Computed values

Q: What does HSE give for Mo on As's site in alpha-As2Te3 (space group C2/m) (on the 4i site with 6 Te neighbours at a mean 2.87 Å) (remark: this charge state isn't settled)?
A: The r_min(Mo–Te), charge state q = +2 is 2.71 Å, the displacement of Mo from the lattice site in charge state +2 is 0.14 Å, the r_min(Mo–Te), charge state q = 0 is 2.76 Å and the displacement of Mo from the lattice site in charge state 0 is 0.19 Å.